First-principles data

GGA-PBEsol run on SnSi₅C₆ in No. 8, (001) biaxial strain, ε_∥ = +2.4%, ε_⊥ = 0 finished: hole effective mass (harmonic mean over directions) = 0.525 m_0, E_strain = 18.94 meV/atom, avg. in-plane stress (+ = tension) = 10.75 GPa